Simulation summary

| Compound | Space group | System | Theory | Remark | Result | observed |
|---|---|---|---|---|---|---|
| orthorhombic intermetallic BaYPt2 | Amm2 | - | DFT-HSE06 | - | calculated E_gap 0.00 eV | - |
| monoclinic BaCl3S3Sr2Tl3 | Cm | (001) plane strained biaxially by +2% | DFT-r2SCAN | - | unit-cell parameter a 7.697 Å; lattice parameter b 13.33 Å; length of lattice vector c 8.133 Å; volumetric mass density 4.732 g cm⁻³; mean nearest-neighbour distance 3.008 Å; shortest Sr nearest-neighbour distance 2.962 Å | - |
| tetragonal scandium indium nitride Sc2InN3 | I4/mmm | pressure: 5 GPa | revPBE0 | - | calculated E_gap 2.34 eV | - |
| full-Heusler AuBiSr2 | - | - | PBEsol+D3 | - | formation energy from the elements -0.89 eV atom⁻¹ | - |
| rhombohedral In5P4Sb | R3m | - | DFT-PBEsol | without LO-TO splitting | top zone-centre optical mode 318 cm⁻¹ | - |
| tetragonal SSe2Te2Zn5 | I4mm | - | vdW-DF-C09 | - | density of states N(E) averaged over approximately E_F ± 0.2 eV 0.167 states/eV per atom | - |
| tetragonal B2NP | I-42d | - | GFN1-xTB (tight binding) | - | shear sound speed (polycrystalline) 8.025 km/s; Debye temperature (elastic) 1280 K | - |
| trigonal beryllium mercury zinc telluride Be3HgZn2Te6 | P3m1 | - | DFT-PBEsol | without LO-TO splitting | top zone-centre optical mode 483 cm⁻¹ | - |
| tetragonal intermetallic Au5Pt3 | P4/mmm | - | DFT-r2SCAN | - | formation energy from the elements 0.04 eV atom⁻¹ | - |
| pyroxene-type BiGaO3 | - | - | DFT-HSE06 | - | calculated lowest direct bandgap 3.167 eV | - |
| tetragonal magnesium mercury telluride MgHgTe2 | P-4m2 | - | DFT-r2SCAN | without LO-TO splitting | top zone-centre optical mode 250 cm⁻¹ | - |
| Si7C | I-42m | at 7.5 GPa | DFT-PBEsol | without LO-TO splitting | top zone-centre optical mode 759 cm⁻¹ | - |
| CdGa4Bi4Se | R3m | - | DFT-r2SCAN | without LO-TO splitting | top zone-centre optical mode 225 cm⁻¹ | - |
| Pb2SnSiAs4 | I-4 | - | HISS | - | electron effective mass m* 0.31 m_e | - |
| O2Ti-II | Pbcn | uniaxial strain ∥ [010]: -1.2% | DFT-PBEsol | - | lowest Γ-point phonon frequency excluding acoustic modes (imaginary reported as negative) 145.1 cm⁻¹; ε_∞ (isotropic average) 7.476; long-wavelength index of refraction (isotropic average) 2.734 | unstrained O2Ti (anatase, I41/amd): refractive index = 2.52; unstrained O2Ti (rutile, P42/mnm): electronic permittivity = 7.37 (weighted mean over directions) |
| 1T-S2V | - | uniaxial strain ∥ [11-20]: +2.4% | HSE06+D3(BJ) | - | largest atomic spin magnetic moment 1.143 Bohr magnetons; ΔE vs. the undeformed cell 4.721 meV atom⁻¹; tension-positive uniaxial stress 3.647 GPa | - |